DFT results

Task: estimate the HSE06 on r2SCAN+rVV10 geometries result for a free-standing (100) slab of monoclinic (P21/c) ZrO2 with 6 cation layers (1 O replaced by 2 F apiece on each surface per 28 Å² cell) (remark: not checked against measurements).
Answer: surface energy (mean of both faces, relative to the crystal and free HF and H2O at 0 K) 0.30 J/m², energy relative to the bulk monoclinic (P21/c) phase and free HF and H2O at 0 K 86.2 meV per cation, energy change from the bare film (per O replaced by 2 F, taking up HF and giving off H2O, negative if favorable) -2.290 eV, magnitude of the difference between its faces' vacuum levels 0.01 eV and change in ionisation energy from the bare film (from the bulk band edge, mean of both faces) 1.25 eV

Q: What does r2SCAN+rVV10 give for an isolated slab with 8 metal-atom layers built from bulk P42/nmc HfO2 in the (100) orientation (indexed with a = 3.6 Å, b = 3.6 Å, c = 5.2 Å, coverage of 3 NH3 per 37 Å² on each surface) (remark: not checked against measurements)?
A: The surface energy (mean of both faces, relative to the crystal and free NH3 at 0 K) is 0.35 J/m², the energy relative to the bulk monoclinic (P21/c) phase and free NH3 at 0 K is 229.0 meV per cation and the energy of the crystal that it was cut from relative to the bulk monoclinic (P21/c) phase is 127.8 meV per cation.

Q: What does one-shot HSE06 on r2SCAN+rVV10 orbitals and geometries give for a free-standing (111) slab of monoclinic (P21/c) Hf0.5Zr0.5O2 with 8 cation layers (alternating Hf and Zr planes, 4 O per surface per 49 Å² cell replaced by 2 F each) (remark: not checked against measurements)?
A: The surface energy (mean of both faces, relative to the crystal and free HF and H2O at 0 K) is -0.73 J/m², the energy relative to the bulk monoclinic (P21/c) phase and free HF and H2O at 0 K is -140.0 meV per cation, the energy change from the bare film (per O replaced by 2 F, taking up HF and giving off H2O, negative if favorable) is -1.549 eV and the change in ionisation energy from the bare film (from the bulk band edge, mean of both faces) is 2.56 eV.